transition-state theory on HSE06-D3(BJ)//r2SCAN+rVV10 predicts that trichloro(cyclopentadienyl)hafnium adsorbed on a full inhibitor layer of aniline (bound by aniline + OH* → C6H6N* + H2O; 4.2 per nm²) on a-HfO2 (6.7 OH/nm²) (1.19 nm² cell, gas at 10 Pa) (remark: not checked against measurements; one patch of a glass that a learned potential made; with estimated vibrations) has a log10 of the equilibrium site occupancy (fraction of sites) by the intact molecule at 250 °C, neglecting reactions of -7.9.